Computed values

r²SCAN with the coupling to phonons run on Sc₂Ti₂N₃ [C2/m, monoclinic] finished: r2SCAN electronic specific heat coefficient γ, including any spin-orbit correction = 8.97 mJ/(mol K²)
r²SCAN with the coupling to phonons run on NbPd7 [Cmmm], spin-orbit: if heavy finished: r2SCAN electronic specific heat coefficient γ, including any spin-orbit correction = 10.32 mJ/(mol K²)
Eliashberg theory (on r²SCAN's linear response, with PBEsol's spin-orbit correction) run on PaPdGa₅ [P4/mmm, tetragonal] finished: r2SCAN electronic specific heat coefficient γ, including any spin-orbit correction = 6.41 mJ/(mol K²), superconducting transition temperature from anisotropic Eliashberg theory in r2SCAN, including any correction for spin-orbit coupling = 0.0 K, electron-phonon coupling constant λ = 0.21, superconducting critical temperature Tc from the isotropic Eliashberg equations = 0.0 K, electron–phonon coupling constant times mean square phonon energy (r2SCAN, including any spin–orbit correction) = 48 meV², Allen-Dynes logarithmic average frequency ωln (r2SCAN, any SOC correction included) = 12.9 meV
r²SCAN with the coupling to phonons run on CrB-type ScSi [Cmcm, orthorhombic] finished: r2SCAN electronic specific heat coefficient γ, including any spin-orbit correction = 2.86 mJ/(mol K²)
r²SCAN with the coupling to phonons run on Nb5Ga [Cmmm] finished: r2SCAN electronic specific heat coefficient γ, including any spin-orbit correction = 22.76 mJ/(mol K²)
Eliashberg theory (on r²SCAN's linear response, with PBEsol's spin-orbit correction) run on HfRhZn [Cmcm, orthorhombic] finished: r2SCAN electronic specific heat coefficient γ, including any spin-orbit correction = 3.87 mJ/(mol K²), superconducting transition temperature from anisotropic Eliashberg theory in r2SCAN, including any correction for spin-orbit coupling = 0.0 K, electron-phonon mass enhancement parameter λ at the r2SCAN level, after any spin-orbit coupling correction = 0.33, r2SCAN-based isotropic Migdal–Eliashberg critical temperature corrected for spin-orbit interaction where applicable = 0.0 K, electron–phonon coupling constant times mean square phonon energy = 84.4 meV², Allen-Dynes logarithmic average frequency ωln (r2SCAN, any SOC correction included) = 14.3 meV
r²SCAN with the coupling to phonons run on Y₃S₄ [Cmmm, orthorhombic] finished: r2SCAN electronic specific heat coefficient γ, including any spin-orbit correction = 4.78 mJ/(mol K²)
Eliashberg theory (on r²SCAN's linear response, with PBEsol's spin-orbit correction) run on ScPtSi [Pnma, orthorhombic] finished: r2SCAN electronic specific heat coefficient γ, including any spin-orbit correction = 3.42 mJ/(mol K²), superconducting transition temperature from anisotropic Eliashberg theory in r2SCAN, including any correction for spin-orbit coupling = 0.3 K, electron-phonon coupling constant λ = 0.40, superconducting critical temperature Tc from the isotropic Eliashberg equations = 0.3 K, intrinsic London penetration depth from r²SCAN, with any correction for spin-orbit coupling = 66 nm, clean-limit coherence length (r2SCAN, with any SOC correction) = 1712 nm
r²SCAN with the coupling to phonons run on Li₃YIn₄ [Fmm2, orthorhombic], spin-orbit: if heavy finished: r2SCAN electronic specific heat coefficient γ, including any spin-orbit correction = 11.54 mJ/(mol K²)
Eliashberg theory (on r²SCAN's linear response, with PBEsol's spin-orbit correction) run on Sc₄AsTe₃ [Cmmm, orthorhombic] finished: r2SCAN electronic specific heat coefficient γ, including any spin-orbit correction = 13.82 mJ/(mol K²), superconducting transition temperature from anisotropic Eliashberg theory in r2SCAN, including any correction for spin-orbit coupling = 0.0 K, electron-phonon mass enhancement parameter λ at the r2SCAN level, after any spin-orbit coupling correction = 0.31, r2SCAN-based isotropic Migdal–Eliashberg critical temperature corrected for spin-orbit interaction where applicable = 0.0 K, electron–phonon coupling constant times mean square phonon energy = 107.2 meV², Allen-Dynes logarithmic average frequency ωln (r2SCAN, any SOC correction included) = 15.5 meV
Eliashberg theory (on r²SCAN's linear response, with PBEsol's spin-orbit correction) run on Hf₂SiAs₃ [P-4m2, tetragonal] finished: r2SCAN electronic specific heat coefficient γ, including any spin-orbit correction = 5.15 mJ/(mol K²), superconducting transition temperature from anisotropic Eliashberg theory in r2SCAN, including any correction for spin-orbit coupling = 0.4 K, electron-phonon coupling constant λ = 0.42, superconducting critical temperature Tc from the isotropic Eliashberg equations = 0.3 K, intrinsic London penetration depth from r²SCAN, with any correction for spin-orbit coupling = 63 nm, clean-limit coherence length (r2SCAN, with any SOC correction) = 1796 nm
r²SCAN with the coupling to phonons run on Sc₃GeSe₂ [Immm, orthorhombic] finished: r2SCAN electronic specific heat coefficient γ, including any spin-orbit correction = 5.44 mJ/(mol K²)
Eliashberg theory (on r²SCAN's linear response, with PBEsol's spin-orbit correction) run on Sr₂AuIn₃ [Cm, monoclinic] finished: r2SCAN electronic specific heat coefficient γ, including any spin-orbit correction = 9.54 mJ/(mol K²), superconducting transition temperature from anisotropic Eliashberg theory in r2SCAN, including any correction for spin-orbit coupling = 0.2 K, electron-phonon mass enhancement parameter λ at the r2SCAN level, after any spin-orbit coupling correction = 0.41, r2SCAN-based isotropic Migdal–Eliashberg critical temperature corrected for spin-orbit interaction where applicable = 0.2 K, intrinsic London penetration depth from r²SCAN, with any correction for spin-orbit coupling = 69 nm, clean-limit coherence length (r2SCAN, with any SOC correction) = 2602 nm
r²SCAN with the coupling to phonons run on Sc₄As₃Se [Cmmm, orthorhombic] finished: r2SCAN electronic specific heat coefficient γ, including any spin-orbit correction = 5.37 mJ/(mol K²)
Eliashberg theory (on r²SCAN's linear response, with PBEsol's spin-orbit correction) run on NiAs-type PtSn finished: r2SCAN electronic specific heat coefficient γ, including any spin-orbit correction = 2.26 mJ/(mol K²), superconducting transition temperature from anisotropic Eliashberg theory in r2SCAN, including any correction for spin-orbit coupling = 0.2 K, electron-phonon coupling constant λ = 0.38, superconducting critical temperature Tc from the isotropic Eliashberg equations = 0.0 K, electron–phonon coupling constant times mean square phonon energy (r2SCAN, including any spin–orbit correction) = 57 meV², Allen-Dynes logarithmic average frequency ωln (r2SCAN, any SOC correction included) = 10.1 meV [experiment: superconducting temperature 0.37 K (B8_1)]
r²SCAN with the coupling to phonons run on Ni₅InAl₄ [P4/mmm, tetragonal] finished: r2SCAN electronic specific heat coefficient γ, including any spin-orbit correction = 13.01 mJ/(mol K²)